Relaxed structures from a DFT study of an N vacancy near the interface of SiO2 on the polar faces of GaN

They can include metastable forms and reference structures, such as a clean host or a free molecule. Learned potentials proposed many of the starting structures, and made any amorphous part.

A periodic cell (Ga79H6N74O73Si33, charge -4, net moment 1 μB), relaxed in r2SCAN:
265
Lattice="11.4786 0 0 -0.4415 11.4701 0 0.483 -0.349 25.1699" pbc="T T T"
N 2.25 8.906 0.355
N 8.452 7.261 0.485
N 4.598 11.21 0.518
N 5.4 8.098 0.634
N 9.374 4.241 0.68
N 6.237 4.96 0.729
N 3.226 5.809 0.699
N 0.101 6.539 0.7
N 1.885 0.525 0.814
N 1.014 3.536 0.841
N 10.689 9.629 0.803
N 7.711 10.427 0.787
N 10.309 1.244 0.894
N 7.191 1.996 0.871
N 4.11 2.796 0.941
Ga 4.031 9.445 1.129
Ga 3.722 0.951 1.342
Ga 8.008 5.497 1.281
Ga 1.87 7.122 1.259
Ga 10.241 7.801 1.268
Ga 7.182 8.617 1.331
Ga 1.01 10.153 1.317
Ga 6.75 0.178 1.376
Ga 8.97 2.491 1.443
Ga 11.116 4.799 1.373
Ga 5 6.31 1.398
Ga 0.562 1.768 1.502
Ga 5.878 3.263 1.531
Ga 2.771 4.074 1.451
Ga 9.43 10.942 1.506
N 3.981 9.464 3.037
N 8.069 5.545 3.245
N 1.898 7.099 3.212
N 10.256 7.828 3.232
N 7.192 8.586 3.243
N 6.751 0.176 3.315
N 3.679 0.974 3.299
N 11.149 4.777 3.312
N 5.009 6.376 3.319
N 0.983 10.143 3.251
N 0.583 1.743 3.405
N 8.954 2.491 3.375
N 5.883 3.266 3.429
N 2.784 4.059 3.367
N 9.393 10.899 3.411
Ga 0.133 6.581 3.915
Ga 8.498 7.321 3.948
Ga 2.336 8.882 3.888
Ga 4.531 11.119 3.935
Ga 1.92 0.437 3.953
Ga 10.287 1.216 4.032
Ga 7.192 1.95 4.021
Ga 4.1 2.745 4.008
Ga 1.018 3.539 4.008
Ga 9.378 4.29 3.983
Ga 6.311 5.094 4.011
Ga 3.259 5.867 3.98
Ga 5.318 8.273 4.049
Ga 10.724 9.596 3.96
Ga 7.604 10.332 4.007
N 2.3 8.862 5.825
N 1.919 0.432 5.885
N 7.204 1.931 5.945
N 4.12 2.721 5.939
N 1.042 3.507 5.925
N 9.408 4.251 5.92
N 6.34 5.043 5.938
N 3.324 5.834 5.902
N 0.18 6.55 5.866
N 8.607 7.267 5.888
N 10.75 9.602 5.899
N 7.623 10.279 5.944
N 4.556 11.101 5.883
N 10.306 1.185 5.956
Ga 4.221 9.14 6.333
Ga 3.691 0.902 6.547
Ga 2.827 4.065 6.538
Ga 11.184 4.776 6.535
Ga 1.969 7.074 6.507
Ga 10.325 7.818 6.546
Ga 1.046 10.125 6.547
Ga 6.761 0.115 6.563
Ga 0.618 1.706 6.562
Ga 8.971 2.461 6.568
Ga 5.896 3.263 6.565
Ga 8.092 5.532 6.603
Ga 7.097 8.383 6.599
Ga 9.393 10.838 6.558
Ga 5.159 6.529 6.677
N 1.963 7.061 8.441
N 4.203 9.309 8.425
N 6.812 0.159 8.509
N 3.698 0.924 8.481
N 0.653 1.698 8.498
N 8.989 2.461 8.494
N 5.92 3.247 8.511
N 2.8 4.039 8.459
N 11.187 4.76 8.468
N 10.317 7.825 8.509
N 1.085 10.127 8.497
N 9.474 10.871 8.497
N 8.094 5.519 8.578
N 5.049 6.275 8.642
N 7.262 8.585 8.598
Ga 4.114 2.745 9.044
Ga 10.352 1.205 9.109
Ga 1.055 3.499 9.13
Ga 0.211 6.545 9.054
Ga 2.439 8.833 9.111
Ga 10.813 9.617 9.135
Ga 4.586 11.091 9.096
Ga 1.96 0.426 9.214
Ga 7.222 1.949 9.151
Ga 9.437 4.229 9.158
Ga 3.271 5.797 9.183
Ga 8.543 7.306 9.201
Ga 7.716 10.362 9.173
Ga 6.322 5.001 9.283
Ga 5.489 8.073 9.259
N 4.069 2.786 10.929
N 10.377 1.213 11.003
N 0.204 6.553 10.967
N 2.425 8.817 11.032
N 4.597 11.154 11.04
N 7.212 1.964 11.106
N 1.034 3.528 11.053
N 9.434 4.193 11.088
N 3.272 5.806 11.105
N 10.854 9.593 11.124
N 7.776 10.388 11.116
N 2 0.425 11.229
N 8.563 7.293 11.221
N 5.528 8.069 11.241
N 6.296 4.971 11.315
Ga 10.373 7.796 11.449
Ga 3.811 1.033 11.648
Ga 6.813 0.154 11.681
Ga 9.019 2.393 11.741
Ga 5.791 3.123 11.72
Ga 11.204 4.795 11.651
Ga 9.56 10.925 11.708
Ga 2.783 4.035 11.752
Ga 8.119 5.446 11.791
Ga 1.948 7.064 11.784
Ga 1.172 10.061 11.833
Ga 0.615 1.746 11.864
Ga 4.959 6.317 11.949
Ga 7.273 8.65 11.887
Ga 4.15 9.376 11.859
O 4.914 2.034 13.192
H 2.781 3.956 13.278
H 1.782 6.951 13.295
O 6.609 -0.151 13.439
O 11.082 5.359 13.384
O 10.135 11.239 13.421
O 8.955 1.896 13.503
O 8.395 5.229 13.559
O 1.364 9.641 13.61
O 7.407 8.972 13.7
O 4.757 6.341 13.811
Si 9.8 5.315 14.325
Si 9.687 0.736 14.364
Si 6.943 10.339 14.439
Si 4.943 2.367 14.784
O 6.087 3.537 14.919
Si 2.275 9.425 14.897
O 3.118 8.046 15.048
O 3.332 10.664 15.005
Si 3.883 6.622 15.129
O 8.189 11.185 15.094
O 3.489 2.876 15.294
O 9.923 4.068 15.342
O 9.744 6.664 15.282
O 2.753 5.44 15.353
O 10.587 1.478 15.521
O 5.349 1.13 15.746
O 5.87 10.091 15.661
O 0.922 3.402 15.779
Si 2.446 3.95 15.904
Si 4.584 11.021 15.959
Si 10.855 2.981 16.054
O 7.428 5.685 16.052
Si 6.81 4.174 16.213
O 1.366 9.485 16.241
Si 8.596 6.791 16.397
O 4.771 6.671 16.553
O 8.184 8.362 16.615
O 7.859 3.109 16.828
O 10.372 9.883 16.906
O 5.641 4.335 17.338
O 2.675 4.005 17.494
Si 8.89 9.549 17.475
Si 0.391 9.584 17.477
O 4.127 10.765 17.499
O 10.354 3.029 17.635
O 7.904 10.809 17.753
Si 5.272 5.828 17.857
O 9.145 6.351 17.868
Si 8.8 3.023 18.146
O 0.434 8.19 18.339
O 0.867 10.806 18.464
O 6.611 6.32 18.696
Si 2.716 4.801 18.871
O 4.068 5.704 18.939
Si 4.747 -0.199 19.014
O 8.481 1.669 18.964
O 1.433 5.777 19.046
O 9.241 9.063 18.996
Si 7.874 0.179 19.067
O 8.382 4.255 19.14
Si 8.153 5.865 19.055
O 6.287 0.218 19.223
O 3.879 1.159 19.233
Si 0.956 7.241 19.544
Si 1.086 -0.202 20.008
O 2.728 3.617 19.959
O 3.865 10.052 20.008
O 2.257 7.934 20.21
O 1.587 1.304 20.342
Si 3.035 2.07 20.284
Si 9.351 10.001 20.319
O 10.552 11.087 20.325
O 8.605 6.545 20.449
O 8.011 10.896 20.393
O 11.235 6.995 20.627
Si 2.747 9.306 20.919
O 1.46 10.285 20.992
Si 9.784 7.281 21.283
O 9.564 8.88 21.441
O 3.939 2.207 21.611
O 5.321 0.072 22.299
O 3.167 8.919 22.436
Si 4.82 1.517 22.769
O 9.654 6.736 22.819
O 5.727 9.007 23.338
O 6.051 2.284 23.497
O 4.891 4.487 23.497
O 11.061 4.619 23.512
O 2.32 5.138 23.538
O 1.026 7.715 23.468
O 9.787 2.271 23.587
O 8.349 4.422 23.598
O 6.984 6.618 23.616
O 7.807 -0.209 23.705
O 1.112 1.259 23.704
O 4.303 6.943 23.746
Ga 5.615 10.753 23.744
O 8.354 8.687 23.767
Si 2.208 8.754 23.763
O 1.626 10.283 23.803
O 9.922 10.709 23.767
O 3.678 1.114 23.908
Ga 0.734 5.953 23.93
Si 8.533 7.103 23.935
Si 9.784 3.807 24.036
Ga 6.588 4.051 23.973
Ga 10.854 0.942 24.111
Si 3.776 5.44 24.086
Si 5.743 7.617 24.052
Si 2.301 0.347 24.24
Si 8.457 10.222 24.201
H 7.65 1.62 25.016
H 1.508 3.137 24.989
H 11.105 9.396 24.958
H 4.661 2.479 25.098

A periodic cell (Ga79H6N74O73Si33, charge -3), relaxed in r2SCAN:
265
Lattice="11.4786 0 0 -0.4415 11.4701 0 0.483 -0.349 25.1699" pbc="T T T"
N 2.342 8.897 0.415
N 8.516 7.246 0.46
N 5.466 8.081 0.649
N 4.636 11.168 0.58
N 9.418 4.237 0.677
N 6.28 4.952 0.73
N 3.276 5.794 0.715
N 0.159 6.527 0.707
N 1.937 0.518 0.835
N 1.06 3.53 0.836
N 10.755 9.625 0.791
N 7.768 10.456 0.771
N 10.36 1.252 0.873
N 7.229 1.995 0.873
N 4.16 2.774 0.964
Ga 10.301 7.795 1.244
Ga 7.277 8.63 1.246
Ga 4.128 9.397 1.233
Ga 8.051 5.492 1.265
Ga 1.921 7.112 1.272
Ga 1.076 10.141 1.321
Ga 6.795 0.18 1.381
Ga 3.771 0.932 1.372
Ga 9.013 2.486 1.428
Ga 2.814 4.054 1.447
Ga 11.159 4.789 1.368
Ga 5.051 6.295 1.4
Ga 0.609 1.764 1.493
Ga 5.923 3.263 1.54
Ga 9.498 10.95 1.468
N 7.366 8.63 3.131
N 8.092 5.55 3.238
N 1.943 7.092 3.23
N 10.325 7.828 3.213
N 4.164 9.348 3.209
N 6.788 0.184 3.324
N 3.74 0.928 3.333
N 11.179 4.771 3.309
N 5.049 6.379 3.332
N 1.079 10.117 3.263
N 0.634 1.737 3.397
N 8.987 2.49 3.365
N 5.913 3.276 3.442
N 2.82 4.038 3.365
N 9.487 10.918 3.376
Ga 0.168 6.572 3.906
Ga 8.574 7.319 3.898
Ga 2.417 8.855 3.933
Ga 10.79 9.596 3.941
Ga 7.702 10.387 3.936
Ga 1.96 0.427 3.963
Ga 10.335 1.234 4.019
Ga 7.224 1.963 4.021
Ga 4.133 2.726 4.012
Ga 1.045 3.532 4.003
Ga 9.399 4.292 3.97
Ga 6.335 5.1 4.024
Ga 3.279 5.845 3.963
Ga 5.648 8.188 4.019
Ga 4.595 11.084 3.997
N 1.926 0.424 5.894
N 10.314 1.223 5.942
N 7.179 1.98 5.945
N 4.117 2.701 5.941
N 1.008 3.503 5.918
N 9.359 4.286 5.906
N 3.201 5.783 5.883
N 0.121 6.562 5.858
N 8.539 7.316 5.853
N 2.339 8.841 5.87
N 10.765 9.61 5.882
N 7.683 10.415 5.877
N 4.572 10.987 5.947
N 6.249 5.159 5.962
Ga 7.094 8.586 6.31
Ga 2.781 4.016 6.542
Ga 11.146 4.777 6.531
Ga 1.89 7.061 6.519
Ga 10.278 7.843 6.534
Ga 9.437 10.888 6.547
Ga 6.76 0.159 6.561
Ga 3.698 0.871 6.558
Ga 0.618 1.708 6.577
Ga 8.96 2.485 6.567
Ga 5.869 3.313 6.576
Ga 8.04 5.57 6.595
Ga 1.051 10.122 6.558
Ga 4.865 6.515 6.684
Ga 4.15 9.068 6.665
N 7.154 8.586 8.397
N 6.775 0.182 8.502
N 3.662 0.945 8.484
N 0.629 1.704 8.501
N 8.964 2.476 8.485
N 5.89 3.26 8.513
N 2.769 4.048 8.454
N 11.147 4.766 8.453
N 1.91 7.072 8.454
N 10.264 7.842 8.486
N 1.041 10.136 8.505
N 9.434 10.881 8.477
N 8.049 5.533 8.556
N 5 6.276 8.634
N 4.118 9.358 8.639
Ga 10.328 1.221 9.14
Ga 4.079 2.762 9.055
Ga 0.147 6.544 9.056
Ga 8.472 7.336 9.123
Ga 10.762 9.633 9.133
Ga 7.665 10.356 9.119
Ga 4.554 11.181 9.124
Ga 7.208 1.97 9.157
Ga 1.019 3.506 9.158
Ga 9.402 4.243 9.155
Ga 3.212 5.796 9.207
Ga 5.465 8.055 9.226
Ga 2.318 8.833 9.171
Ga 1.92 0.445 9.264
Ga 6.286 5.007 9.279
N 4.036 2.801 10.933
N 10.337 1.225 11.012
N 1.013 3.579 11.047
N 0.154 6.581 10.961
N 7.172 1.973 11.107
N 9.39 4.208 11.081
N 3.234 5.838 11.112
N 8.494 7.317 11.145
N 2.363 8.82 11.111
N 10.811 9.601 11.112
N 7.721 10.371 11.064
N 4.559 11.202 11.082
N 1.976 0.42 11.239
N 6.253 4.989 11.302
N 5.489 8.084 11.254
Ga 10.309 7.808 11.432
Ga 4.128 9.396 11.435
Ga 6.809 0.171 11.704
Ga 3.732 1.079 11.716
Ga 9.004 2.394 11.745
Ga 5.755 3.131 11.719
Ga 11.171 4.798 11.652
Ga 9.518 10.95 11.679
Ga 2.736 4.048 11.758
Ga 8.082 5.466 11.767
Ga 1.879 7.038 11.828
Ga 7.258 8.665 11.895
Ga 1.092 10.114 11.877
Ga 4.913 6.301 11.968
Ga 0.592 1.812 12.171
O 4.881 2.014 13.19
H 2.854 4.03 13.279
H 1.726 6.918 13.334
O 11.021 5.445 13.352
O 10.013 11.149 13.425
O 6.066 11.166 13.408
O 8.832 1.824 13.481
O 8.342 5.297 13.539
O 1.333 9.626 13.622
O 7.393 8.915 13.71
O 4.724 6.369 13.815
Si 9.752 5.341 14.307
Si 9.612 0.702 14.353
Si 6.902 10.275 14.453
Si 4.904 2.358 14.785
O 6.041 3.538 14.902
Si 2.239 9.426 14.912
O 3.341 10.631 14.936
O 3.075 8.038 15.026
Si 3.846 6.616 15.142
O 8.103 11.172 15.1
O 3.45 2.857 15.298
O 9.878 4.04 15.253
O 9.718 6.656 15.302
O 2.73 5.423 15.36
O 10.513 1.46 15.498
O 5.333 1.107 15.719
O 5.83 10.04 15.675
O 0.877 3.399 15.764
Si 2.402 3.931 15.907
Si 4.557 11.001 15.939
Si 10.805 2.97 16.004
O 7.39 5.688 16.045
Si 6.767 4.177 16.198
O 1.376 9.534 16.27
Si 8.562 6.788 16.404
O 4.733 6.681 16.558
O 8.163 8.362 16.62
O 7.814 3.109 16.805
O 10.366 9.873 16.892
O 5.595 4.336 17.319
O 2.625 3.98 17.499
Si 8.886 9.546 17.471
Si 0.376 9.586 17.493
O 4.065 10.768 17.47
O 10.307 3.046 17.586
O 7.898 10.801 17.741
Si 5.234 5.824 17.856
O 9.107 6.346 17.873
Si 8.763 3.023 18.118
O 0.437 8.171 18.314
O 0.833 10.79 18.507
O 6.574 6.31 18.697
O 8.455 1.667 18.936
Si 2.684 4.779 18.875
O 4.03 5.69 18.934
Si 4.718 -0.205 18.987
Si 7.853 0.176 19.043
O 9.256 9.077 18.994
O 8.342 4.242 19.127
O 1.404 5.757 19.061
Si 8.115 5.852 19.054
O 6.263 0.198 19.18
O 3.862 1.155 19.228
Si 0.945 7.234 19.532
O 2.717 3.601 19.972
O 3.846 10.049 19.99
Si 1.074 -0.217 20.054
O 2.245 7.923 20.205
Si 3.034 2.057 20.296
Si 9.33 10.01 20.324
O 1.591 1.284 20.386
O 8.578 6.529 20.447
O 7.99 10.905 20.377
O 10.542 11.083 20.385
O 11.216 7.021 20.61
Si 2.748 9.29 20.914
O 1.457 10.264 21.029
Si 9.761 7.284 21.257
O 9.503 8.874 21.44
O 3.962 2.189 21.613
O 5.336 0.053 22.326
O 3.217 8.893 22.418
Si 4.853 1.512 22.77
O 9.675 6.732 22.795
O 5.755 8.999 23.359
O 6.09 2.28 23.492
O 4.943 4.497 23.497
O 11.102 4.631 23.515
O 1.113 7.707 23.521
O 9.837 2.276 23.577
O 8.391 4.425 23.606
O 2.367 5.106 23.555
O 7.014 6.613 23.62
O 7.821 -0.21 23.705
O 1.171 1.228 23.705
O 9.954 10.714 23.742
O 4.324 6.945 23.778
Si 2.313 8.734 23.78
O 8.382 8.683 23.794
O 1.735 10.263 23.839
Ga 5.634 10.737 23.768
O 3.732 1.129 23.938
Ga 0.792 5.942 23.934
Si 8.57 7.092 23.916
Si 9.829 3.81 24.03
Ga 6.632 4.039 23.964
Ga 10.905 0.943 24.085
Si 3.819 5.427 24.097
Si 5.776 7.607 24.064
Si 8.49 10.234 24.182
Si 2.367 0.337 24.256
H 11.191 9.384 24.943
H 7.677 1.618 25.017
H 1.555 3.135 24.983
H 4.709 2.438 25.119

A periodic cell (Ga79H6N74O73Si33, charge -3), relaxed in r2SCAN:
265
Lattice="11.4786 0 0 -0.4415 11.4701 0 0.483 -0.349 25.1699" pbc="T T T"
N 2.302 8.864 0.41
N 8.451 7.227 0.503
N 3.195 5.735 0.641
N 5.408 8.019 0.643
N 4.606 11.12 0.585
N 9.381 4.199 0.664
N 6.271 4.872 0.665
N 0.108 6.497 0.697
N 1.897 0.474 0.835
N 1.004 3.481 0.819
N 10.722 9.582 0.826
N 7.726 10.357 0.832
N 10.319 1.198 0.894
N 7.213 1.929 0.865
N 4.12 2.731 0.926
Ga 1.879 7.078 1.25
Ga 4.087 9.349 1.232
Ga 8.018 5.451 1.258
Ga 4.991 6.178 1.275
Ga 10.248 7.757 1.273
Ga 1.044 10.1 1.342
Ga 6.77 0.126 1.392
Ga 3.734 0.892 1.351
Ga 8.985 2.452 1.433
Ga 2.766 4.003 1.405
Ga 11.121 4.757 1.358
Ga 7.171 8.556 1.363
Ga 0.57 1.719 1.498
Ga 5.894 3.195 1.49
Ga 9.457 10.899 1.504
N 8.076 5.534 3.23
N 4.968 6.149 3.155
N 1.906 7.083 3.214
N 10.241 7.811 3.248
N 4.136 9.314 3.207
N 6.782 0.147 3.332
N 3.709 0.9 3.307
N 2.766 3.975 3.324
N 11.16 4.76 3.301
N 7.146 8.549 3.302
N 1.055 10.086 3.288
N 0.599 1.699 3.401
N 8.978 2.476 3.369
N 5.899 3.19 3.391
N 9.432 10.869 3.412
Ga 6.33 5.002 3.936
Ga 3.215 5.778 3.896
Ga 0.129 6.569 3.906
Ga 1.941 0.407 3.967
Ga 10.306 1.201 4.031
Ga 7.222 1.927 4.014
Ga 4.113 2.7 3.979
Ga 1.009 3.5 3.993
Ga 9.388 4.283 3.969
Ga 8.48 7.312 3.978
Ga 5.359 7.885 4.022
Ga 2.415 8.838 3.96
Ga 10.766 9.575 3.97
Ga 7.644 10.328 3.998
Ga 4.58 11.081 3.966
N 3.22 5.811 5.828
N 1.944 0.443 5.897
N 7.237 2.005 5.936
N 4.128 2.752 5.909
N 1.026 3.525 5.909
N 9.402 4.33 5.906
N 6.348 5.051 5.873
N 0.14 6.618 5.859
N 8.433 7.41 5.935
N 2.531 8.888 5.909
N 10.817 9.624 5.91
N 7.715 10.44 5.927
N 4.612 11.185 5.904
N 10.337 1.244 5.953
Ga 5.034 6.454 6.306
Ga 3.701 0.953 6.549
Ga 2.801 4.055 6.517
Ga 11.187 4.818 6.528
Ga 1.952 7.121 6.498
Ga 6.819 0.226 6.579
Ga 0.64 1.732 6.581
Ga 9.001 2.527 6.571
Ga 5.902 3.291 6.552
Ga 8.071 5.604 6.594
Ga 10.256 7.875 6.554
Ga 1.134 10.128 6.571
Ga 9.481 10.911 6.573
Ga 7.027 8.755 6.689
Ga 4.445 9.366 6.663
N 2.818 4.102 8.426
N 11.192 4.813 8.45
N 5.069 6.408 8.388
N 1.96 7.127 8.425
N 6.83 0.234 8.527
N 3.704 0.992 8.477
N 0.678 1.755 8.507
N 9.01 2.52 8.491
N 5.927 3.313 8.491
N 10.318 7.879 8.502
N 1.088 10.179 8.515
N 9.491 10.932 8.507
N 8.1 5.587 8.557
N 7.287 8.659 8.641
N 4.173 9.412 8.635
Ga 4.118 2.812 9.036
Ga 0.209 6.59 9.046
Ga 3.308 5.874 9.092
Ga 2.381 8.882 9.149
Ga 4.603 11.243 9.143
Ga 10.384 1.272 9.158
Ga 7.25 2.033 9.167
Ga 1.071 3.563 9.152
Ga 9.447 4.287 9.156
Ga 6.309 5.098 9.19
Ga 8.567 7.361 9.211
Ga 5.524 8.113 9.225
Ga 10.814 9.669 9.154
Ga 7.742 10.452 9.225
Ga 1.966 0.49 9.272
N 4.081 2.844 10.912
N 0.224 6.626 10.949
N 10.394 1.276 11.032
N 1.068 3.639 11.044
N 3.328 5.898 11.009
N 7.215 2.034 11.119
N 9.441 4.254 11.082
N 2.423 8.87 11.097
N 10.861 9.641 11.134
N 4.611 11.256 11.091
N 2.026 0.464 11.248
N 6.29 5.06 11.235
N 8.575 7.352 11.219
N 7.78 10.453 11.152
N 5.539 8.129 11.252
Ga 4.184 9.447 11.436
Ga 10.392 7.84 11.494
Ga 3.777 1.132 11.724
Ga 5.793 3.202 11.68
Ga 2.804 4.125 11.706
Ga 11.221 4.855 11.652
Ga 9.587 11.004 11.722
Ga 6.849 0.241 11.755
Ga 9.053 2.443 11.757
Ga 8.118 5.5 11.765
Ga 1.965 7.074 11.77
Ga 7.312 8.711 11.913
Ga 1.148 10.152 11.877
Ga 4.961 6.354 11.95
Ga 0.65 1.876 12.187
O 4.893 2.045 13.178
H 2.962 4.155 13.225
O 10.984 5.558 13.329
H 1.851 6.881 13.274
O 6.053 11.2 13.439
O 8.852 1.834 13.48
O 8.321 5.266 13.54
O 10.068 11.186 13.469
O 1.348 9.611 13.615
O 7.39 8.944 13.733
O 4.75 6.39 13.799
Si 9.733 5.375 14.301
Si 9.631 0.727 14.374
Si 6.902 10.305 14.472
Si 4.897 2.374 14.776
O 6.032 3.552 14.912
Si 2.242 9.423 14.916
O 3.095 8.047 15.025
O 3.328 10.641 14.953
Si 3.867 6.626 15.127
O 8.111 11.199 15.108
O 9.904 4.075 15.24
O 3.438 2.873 15.273
O 2.745 5.438 15.343
O 9.681 6.685 15.298
O 10.515 1.494 15.523
O 5.311 1.126 15.722
O 5.832 10.067 15.694
O 0.881 3.431 15.775
Si 2.41 3.953 15.903
Si 4.549 11.018 15.948
Si 10.81 3.006 16.015
O 7.379 5.693 16.055
Si 6.761 4.182 16.209
O 1.364 9.504 16.269
Si 8.541 6.799 16.418
O 4.746 6.68 16.551
O 8.135 8.369 16.643
O 7.818 3.118 16.805
O 10.356 9.855 16.901
O 5.597 4.339 17.338
O 2.641 4.007 17.494
Si 8.876 9.543 17.489
Si 0.367 9.566 17.496
O 4.063 10.772 17.479
O 10.304 3.086 17.594
O 7.902 10.811 17.754
Si 5.236 5.834 17.86
O 9.1 6.353 17.881
Si 8.761 3.036 18.125
O 0.42 8.157 18.328
O 0.824 10.774 18.505
O 6.572 6.323 18.705
O 8.457 1.676 18.94
Si 2.691 4.79 18.879
O 4.029 5.713 18.936
Si 4.721 -0.212 18.997
O 9.241 9.073 19.012
Si 7.856 0.184 19.056
O 8.329 4.25 19.135
O 1.403 5.755 19.084
Si 8.11 5.861 19.067
O 6.264 0.201 19.191
O 3.855 1.142 19.233
Si 0.93 7.228 19.554
Si 1.067 -0.214 20.047
O 2.737 3.601 19.965
O 3.854 10.035 19.995
O 2.223 7.935 20.222
Si 3.018 2.05 20.287
Si 9.323 10.003 20.342
O 1.563 1.3 20.35
O 7.991 10.913 20.391
O 10.541 11.068 20.397
O 8.571 6.527 20.466
O 11.203 7.01 20.636
Si 2.743 9.298 20.924
O 1.474 10.299 21.032
Si 9.749 7.275 21.29
O 9.495 8.868 21.461
O 3.924 2.149 21.62
O 5.33 0.008 22.317
O 3.19 8.896 22.435
Si 4.819 1.456 22.762
O 9.654 6.72 22.832
O 5.726 8.961 23.352
O 6.046 2.23 23.488
O 4.913 4.461 23.455
O 11.071 4.579 23.504
O 2.318 5.083 23.464
O 1.081 7.668 23.51
O 9.801 2.219 23.583
O 8.368 4.374 23.551
O 6.984 6.569 23.626
O 1.125 1.191 23.712
O 4.292 6.906 23.746
O 7.792 -0.253 23.778
O 8.325 8.647 23.794
Si 2.266 8.705 23.78
O 1.649 10.217 23.845
Ga 5.602 10.695 23.776
O 9.915 10.653 23.802
O 3.694 1.047 23.921
Ga 6.608 3.988 23.915
Ga 0.75 5.904 23.916
Si 8.528 7.067 23.944
Si 9.794 3.761 24.013
Si 3.766 5.385 24.028
Ga 10.864 0.889 24.107
Si 5.74 7.568 24.053
Si 8.451 10.172 24.239
Si 2.316 0.287 24.255
H 7.684 1.537 25.01
H 1.48 3.072 24.967
H 11.155 9.348 24.979
H 4.672 2.396 25.082
